{"formula": "LuHf2Ta4N8", "sg": "Cmcm", "xc": "DFT (r2SCAN)", "modulus of elasticity in shear [GPa]": 194, "elastic modulus (E) [GPa]": 471}
{"formula": "Li2PaBr6", "sg": "P-31m", "xc": "r²SCAN+rVV10", "modulus of elasticity in shear [GPa]": 14, "elastic modulus (E) [GPa]": 36}
{"formula": "SrSmInSeS3", "sg": "Pnma", "xc": "r²SCAN+rVV10", "modulus of elasticity in shear [GPa]": 16, "elastic modulus (E) [GPa]": 43}
{"formula": "Ta5Au6C4", "sg": "P-3m1", "xc": "DFT (r2SCAN)", "modulus of elasticity in shear [GPa]": 85, "elastic modulus (E) [GPa]": 225}
{"formula": "silver thioarsenate", "sg": "Pmn21", "xc": "DFT (r2SCAN)", "modulus of elasticity in shear [GPa]": 12, "elastic modulus (E) [GPa]": 34}
{"formula": "LaNiPdP2", "sg": "P4/nmm", "xc": "DFT (r2SCAN)", "modulus of elasticity in shear [GPa]": 66, "elastic modulus (E) [GPa]": 171}
{"formula": "brannerite-type magnesium metavanadate", "xc": "r²SCAN+U", "modulus of elasticity in shear [GPa]": 40, "elastic modulus (E) [GPa]": 98}
{"formula": "FeCu2Al2", "sg": "I4/mmm", "xc": "DFT (r2SCAN)", "modulus of elasticity in shear [GPa]": 87, "elastic modulus (E) [GPa]": 214}